DFT results

| Compound | Symmetry | Theory | Result |
|---|---|---|---|
| trigonal DyFe2O6 | P-31m | TASK | magnetic moment 0.22 Bohr magnetons per atom |
| tetragonal SrZrAu2 | P4/mmm | MS0 | enthalpy of formation -0.67 eV per atom |